DFT results

When a single Ir adatom at a close-packed step on vicinal Au(100) is calculated with r2SCAN+rVV10 (remark: this method missed its lab check on barriers; the adatom is metastable, as it's lower once it enters or rearranges the surface; it may sink or react before it hops; functionals disagree on its spin), the diffusion barrier for hops on the terrace above the step is 1.340 eV, the barrier for adatom descent by rolling over the step edge, from the upper-edge site is 1.597 eV, the saddle-point energy for hopping down the step relative to the terrace-diffusion saddle point is 0.191 eV, the E_a for step descent by exchange (initial state at the upper step edge) is 0.154 eV and the ES barrier for descent by exchange, E_saddle(step) − E_saddle(terrace) is -1.253 eV.

We ran DFT-PBEsol on a single Au adatom at an A step (with a square microfacet) of Ag(111) (remark: the same calculation in r2SCAN+rVV10 missed its lab check on barriers) and found that its diffusion barrier for hops on the terrace above the step is 0.089 eV, its migration barrier along the step bottom, by hopping is 0.390 eV, its barrier for adatom descent by rolling over the step edge, from the upper-edge site is 0.443 eV, its saddle-point energy for hopping down the step relative to the terrace-diffusion saddle point is 0.313 eV, its E_a for step descent by exchange (initial state at the upper step edge) is 0.270 eV and its ES barrier for descent by exchange, E_saddle(step) − E_saddle(terrace) is 0.141 eV.

When one Mg adatom at the A step of Rh(111), the step with a square microfacet is calculated with r2SCAN+rVV10 (remark: this method missed its lab check on barriers; the slab's magnetism may be an artefact), the diffusion barrier for hops on the terrace above the step is 0.083 eV, the migration barrier along the step bottom, by hopping is 0.305 eV, the barrier for adatom descent by rolling over the step edge, from the upper-edge site is 0.449 eV, the saddle-point energy for hopping down the step relative to the terrace-diffusion saddle point is 0.488 eV, the E_a for step descent by exchange (initial state at the upper step edge) is 0.920 eV and the ES barrier for descent by exchange, E_saddle(step) − E_saddle(terrace) is 0.960 eV.

We ran DFT-PBEsol on an isolated Fe adatom at the B-type step (triangular microfacet) on Pt(111) (remark: the same calculation in r2SCAN+rVV10 missed its lab check on barriers) and found that its diffusion barrier for hops on the terrace above the step is 0.245 eV, its migration barrier along the step bottom, by hopping is 0.379 eV, its barrier for adatom descent by rolling over the step edge, from the upper-edge site is 0.558 eV, its saddle-point energy for hopping down the step relative to the terrace-diffusion saddle point is 0.366 eV, its E_a for step descent by exchange (initial state at the upper step edge) is 0.443 eV and its ES barrier for descent by exchange, E_saddle(step) − E_saddle(terrace) is 0.251 eV.